DFT results

With a photodiode's simulation (drift-diffusion, with HSE06's gap and AMSET on r2SCAN's bands), we obtain for HfO6Si2 (space group C2/c, No. 15) (remark: for evenly absorbed light, since the calculation absorbs none) a photodiode f_3dB of 0.47 GHz and a J_sat of 130.9 A/cm².

With a photodiode's simulation (drift-diffusion, with HSE06's gap and AMSET on r2SCAN's bands), we obtain for BaI6In2 (space group R3, No. 146) a photodiode f_3dB of 0.12 GHz, a η × f_3dB of 0.02 GHz, a J_sat of 19.7 A/cm² and a quantum efficiency at a wavelength of 355 nm of 13 %.

Calculations on BiSe3Y (space group R3m, No. 160) with a photodiode's simulation (drift-diffusion, with HSE06's gap and carriers and r2SCAN+rVV10's spectrum) yield a photodiode f_3dB of 2.01 GHz, a η × f_3dB of 2.01 GHz, a J_sat of 310.2 A/cm² and a quantum efficiency at a wavelength of 850 nm of 100 %.

With a photodiode's simulation (drift-diffusion, with HSE06's gap and AMSET on r2SCAN's bands), we obtain for Na2O8Si3Zn (space group P21, No. 4) a photodiode f_3dB of 1.70 GHz, a η × f_3dB of 1.69 GHz, a J_sat of 143.1 A/cm² and a quantum efficiency at a wavelength of 193 nm of 99 %.

Calculations on GeTe2 (space group P21/c, No. 14) with a photodiode's simulation (drift-diffusion, with HSE06's gap and AMSET on r2SCAN's bands) yield a photodiode f_3dB of 1.31 GHz, a η × f_3dB of 1.31 GHz, a J_sat of 60.8 A/cm² and a quantum efficiency at a wavelength of 355 nm of 100 %.

Calculations on Se3Zr (space group P21/m, No. 11) with a photodiode's simulation (drift-diffusion, with HSE06's gap and carriers and r2SCAN+rVV10's spectrum) (remark: for evenly absorbed light, since the calculation absorbs none) yield a photodiode f_3dB of 20.18 GHz and a J_sat of 6833.3 A/cm².

With a photodiode's simulation (drift-diffusion, with HSE06's gap and AMSET on r2SCAN's bands), we obtain for Se2TeZn3 (space group Cc, No. 9) a photodiode f_3dB of 23.97 GHz, a η × f_3dB of 15.54 GHz, a J_sat of 6709.5 A/cm² and a quantum efficiency at a wavelength of 580 nm of 65 %.

Calculations on HgIn2O4 (space group Fd-3m, No. 227) (wavelength: 610, thickness: 2000, diameter: 50, bias: 3, gap: HSE06, bands: semilocal, hole mobility: 20) with a photodiode's simulation (drift-diffusion from r2SCAN and HSE06, with an input set by hand) (remark: with an input set by hand) yield a photodiode f_3dB of 9.06 GHz, a quantum efficiency at a wavelength of 610 nm of 100 %, a η × f_3dB of 9.06 GHz and a J_sat of 613.8 A/cm².

With a photodiode's simulation (drift-diffusion, with HSE06's gap and AMSET on r2SCAN's bands), we obtain for BaSF (space group C2/m) (remark: for evenly absorbed light, since the calculation absorbs none) a photodiode f_3dB of 0.12 GHz and a J_sat of 25.5 A/cm².

Calculations on K5Te3 (space group I4/m, No. 87) (wavelength: 850, thickness: 1500, diameter: 30, bias: 3, gap: HSE06, bands: hse06, hole mobility: 1.5) with a photodiode's simulation (drift-diffusion from r2SCAN+rVV10 and HSE06, with an input set by hand) (remark: with an input set by hand) yield a photodiode f_3dB of 0.15 GHz, a quantum efficiency at a wavelength of 850 nm of 39 %, a η × f_3dB of 0.06 GHz and a J_sat of 19.4 A/cm².

Calculations on chalcopyrite As2GeMg (wavelength: 940, thickness: 600, diameter: 5, bias: 1.2, gap: HSE06, bands: hse06, shift: -0.18) with a photodiode's simulation (drift-diffusion from r2SCAN and HSE06, with an input set by hand) (remark: with an input set by hand) yield a photodiode f_3dB of 78.28 GHz, a quantum efficiency at a wavelength of 940 nm of 19 %, a η × f_3dB of 14.94 GHz and a J_sat of 26478.3 A/cm².

With a photodiode's simulation (drift-diffusion from r2SCAN+rVV10 and HSE06, with an input set by hand), we obtain for BeSnTe4Tl2 (space group I-42m, No. 121) (wavelength: 530, thickness: 500, diameter: 5, bias: 0, gap: HSE06, bands: semilocal, shift: 0.33) (remark: with an input set by hand) a photodiode f_3dB of 3.40 GHz, a quantum efficiency at a wavelength of 530 nm of 100 %, a η × f_3dB of 3.40 GHz and a J_sat of 627.5 A/cm².